Computed values

Mg2AlGa3O8 (R-3m) by PBEsol -> elastic Debye temperature θ_D 635.0 K